First-principles data

Task: estimate the DFT-PBEsol result for cubic CaMg (Pm-3m, #221).
Answer: electron-phonon resistivity at 300 K 9.2 μΩ-cm

Q: What does DFT-PBEsol give for orthorhombic TaWMo₂P₄ (Fmm2, #42)?
A: The electron-phonon resistivity at 300 K is 19.8 μΩ-cm.

Task: estimate the DFT-r2SCAN result for cubic Li₂AuGe (F-43m, #216).
Answer: electron-phonon resistivity at 300 K 13.0 μΩ-cm

Task: estimate the DFT-r2SCAN result for orthorhombic Ti₂MoSi₆ (C222, #21).
Answer: electron-phonon resistivity at 300 K 17.2 μΩ-cm

Task: estimate the DFT-PBEsol result for monoclinic Ag₂ScPd₂ (C2/m, #12).
Answer: electron-phonon resistivity at 300 K 11.4 μΩ-cm

Q: What does DFT-r2SCAN give for trigonal In₂NAs (P3m1, #156) (+3% biaxial strain in (10-10), no Poisson relaxation) (remark: doubtful)?
A: The electron-phonon resistivity at 300 K is 61.4 μΩ-cm.

Task: estimate the DFT-r2SCAN result for orthorhombic VAlB (Cmcm, #63).
Answer: electron-phonon resistivity at 300 K 20.9 μΩ-cm

Task: estimate the DFT-PBEsol result for BaAu2Al3 (P6/mmm).
Answer: electron-phonon resistivity at 300 K 16.4 μΩ-cm

Task: estimate the DFT-r2SCAN result for rhombohedral SrAgIn₂ (R3m, #160).
Answer: electron-phonon resistivity at 300 K 23.5 μΩ-cm

Task: estimate the DFT-PBEsol result for YPd2Al3 (P6/mmm) (on the lattice of YCu2Al3).
Answer: electron-phonon resistivity at 300 K 15.0 μΩ-cm

Q: What does DFT-PBEsol give for monoclinic ordered Ge₀.₂₅Si₀.₇₅ (Cc, #9) (-3% axial strain in the [100] direction) (remark: doubtful)?
A: The electron-phonon resistivity at 300 K is 206.7 μΩ-cm.

Task: estimate the DFT-PBEsol result for Lu4SnN2S (P-6m2) (on the lattice of Sc4SnN2S).
Answer: electron-phonon resistivity at 300 K 13.5 μΩ-cm

Task: estimate the DFT-r2SCAN result for tetragonal MgMoPd₆ (P4/mmm, #123).
Answer: electron-phonon resistivity at 300 K 32.1 μΩ-cm

Q: What does DFT-PBEsol give for tetragonal ScHfAl (P4/nmm, #129) (constrained to the ScHfSn lattice)?
A: The electron-phonon resistivity at 300 K is 66.9 μΩ-cm.

Task: estimate the DFT-PBEsol result for cubic Zr₆AgGa (Pm-3, #200).
Answer: electron-phonon resistivity at 300 K 47.6 μΩ-cm

Q: What does DFT-r2SCAN give for hexagonal Ru₄RhAl (P-6m2, #187)?
A: The electron-phonon resistivity at 300 K is 25.6 μΩ-cm.